Computed values

## Ni4 Sc3 (R-3)
DFT (r2SCAN) results
elastic stiffness C15: -0.5 GPa